Computed values

## wz-Ga0.75Sc0.25N with a cation-site La concentration of 12.5%, fully relaxed, one Ga30Sc12La6N48 SQS, lowest unconstrained polarization switching pathway found for 48 f.u.
r²SCAN results
remark: not checked against measurements
ΔEsw (switching barrier): 46.7 meV per formula unit

## polar Pca2₁ Hf0.5Zr0.5O2 with anion-site N at 3.12% and charge-compensating O vacancies at 1.56% of the O sites, 0 GPa, one Hf16Zr16O61N2 quasirandom supercell, spatially uniform +P to −P switching, cross-plane oxygen motion through Pbcm
GGA-PBEsol results
remark: not checked against measurements
ΔEsw (switching barrier): 162.3 meV per formula unit
energy difference between the reversed and initial states at fixed dopant positions: 16.5 meV per formula unit
half the switched polarization along c: 66.9 μC/cm2